Computed values

Crystal  Space group  Case  Functional  Remark  Result
amorphous SiOCN with 11% H (modelled as Si40O40N18C10H14)  -  reaction Si-O + HCl → Si-Cl + H-O of one molecule with one Si-O bond, at one 1.63 Å bond picked for a low transition state and for a low product, with the attacked Si bonded to 4 O, and the leaving O to 2 Si at an angle of 144° to the bond  r2SCAN+rVV10  this method missed its lab check on reaction energies; the glass is a bond-switching model  ΔrG at 25 °C and gas partial pressures of 1 bar each 0.19 eV; ΔrG at 400 °C and gas partial pressures of 1 bar each 0.76 eV; ΔrG at 900 °C and gas partial pressures of 1 bar each 1.50 eV
Zn2SnO4 (P4122) with 6.25% Al substitution for Zn (1.5×10²¹ cm⁻³)  -  ordered array of neutral impurities, 6 nearest-neighbor O, pure host's r2SCAN lattice, local symmetry 2, spin-orbit coupling neglected  r²SCAN  the same calculation in HSE06 missed its lab check  calculated band gap change of the undoped host at the same electron concentration in a jellium background -0.021 eV; blue shift of the absorption edge of the undoped host at the same electron concentration in jellium 1.362 eV; electron optical effective mass (undoped host, same electron concentration, jellium background) 0.469 m_0; unscreened plasma frequency of the undoped host with the same number of electrons in a jellium background 2.13 eV
trigonal yttrium oxyfluoride  -  substitutional Pd impurity at the Y site  HSE  less sure for a partly filled d or f shell; a charge may not be stable; the host's gap may be too narrow  (+/0) CTL above the VBM 1.35 eV; donor ionization energy (+/0) 5.29 eV; acceptor ionization energy (0/-) 1.57 eV; (0/-) CTL below the CBM 5.07 eV
a-In–Ga–Zn–O with cation ratio In:Ga:Zn = 1:1:4  -  O atom (bonded to 1 In, 1 Ga and 2 Zn; 3.11 Å from the defect) at interstitial H (charge -1; as H on metal; nearest metals Zn at 1.6 Å, Zn at 1.7 Å, In at 2.9 Å, In at 2.9 Å and Zn at 3.0 Å)  HSE06 on r2SCAN geometries  such values missed their lab check; a learned potential made the glass; usually not the lowest form at this charge  ¹⁷O quadrupolar coupling constant C_Q 2.31 MHz
Ge(100)-(2×1), with one OH and one H on each dimer, and every OH on the same side of the row  -  Cl atom (bonded to Ge of the surface; accepting an H bond from O) of reacted Cl2 (split into Cl (on Ge) and Cl (with no bond to the surface)), coverage 0.78 per nm²  HSE06 ΔSCF on r2SCAN+rVV10 geometries  not checked against measurements; other products may be lower  Cl 2p3/2 core-level shift (CLS) from Cl bonded to Cl in the free Cl2 molecule -4.51 eV
one additional H atom incorporated in an amorphous Ru80P20 matrix  -  1.81, 1.87, 1.90 and 2.08 Å from four nearby ruthenium atoms, at one cell's lowest-energy site  r²SCAN  a learned potential made the glass  ν_min of the three H modes (host fixed) 635 1/cm; second-highest of the three vibrational frequencies of H in the frozen host 990 1/cm; wavenumber of the highest of three localised hydrogen modes in a rigid host 1171 1/cm
a-In–Ga–Zn–O with cation ratio In:Ga:Zn = 2:3:1  -  In atom (bonded to 5 O at 2.05 to 2.23 Å), pristine structure from quench run 8  LAK on r2SCAN geometries  such values missed their lab check, which had only other elements; a learned potential made the glass  ¹¹⁵In NMR quadrupolar coupling parameter C_Q 331 MHz
thermal ALD of W on W(110) from WH2Cp2, then H2O  -  doses: 10 Pa for 2 s then 100 Pa for 10 s, with 5 s purges  a mean-field microkinetic model on rev-vdW-DF2 (worse than guessing on published processes)  this model missed its lab check; the precursor already loosens a ligand as it lands; the model has no sink for the precursor's carbon, so any that stays limits growth; saturation is unsure, as dense layers rebuild the surface; by-products leave only because the model's crowding weakens their binding; self-limited growth, with solid WC favoured  net W gain per ALD cycle at a substrate temperature of 400 °C 0.20 atoms/nm²
beta-gallium oxide  -  Be–Mg complex (Be_Ga–Mg_Ga), charge -1, spin 1/2, on the Ga site with 4 O at a mean 1.84 Å and the Ga site with 6 O at a mean 2.00 Å, about C1 symmetry, nucleus: Ga with 4 O at 1.83 to 1.86 Å, 3.53 Å from the atom with the most spin  HSE  the isotropic part lacks core polarization  isotropic hyperfine parameter a(⁶⁹Ga) -11.7 MHz; dipolar hyperfine coupling T(⁶⁹Ga) (A∥ = A_iso + 2T) 0.40 MHz
Ru  P63/mmc  Ta-O pair (Ta on Ru's site and interstitial O), 96-site supercell, 1.91 Å apart, sharing no host neighbours, O beside 3 Ru  r²SCAN  -  minimum O-Ru distance 1.91 Å
amorphous In-Zn-O with In:Zn = 5:1  -  Zn atom (bonded to 4 O; 2.36 Å from the defect) (the lower in coupling of 2 such) at an O vacancy holding two H (charge +2; as one H on metal and a hydroxyl; the missing O was bonded to 3 In; nearest metals In at 2.0 Å, In at 2.1 Å, In at 2.3 Å, Zn at 3.4 Å and In at 3.6 Å)  LAK on r2SCAN geometries  such values missed their lab check; a learned potential made the glass  ⁶⁷Zn quadrupolar coupling constant C_Q -16.1 MHz
additional rhenium atom in the amorphous W4N matrix  -  seeded in the largest open-volume sites and relaxed, site-averaged  r²SCAN  a learned potential made the glass  electrons lost by Re at its resting site (Bader analysis) -0.38 e; Re Bader volume at the local minimum 16.7 Å3; magnetic moment of Re at rest 0 μ_B; equilibrium distance between Re and the closest atom 2.20 Å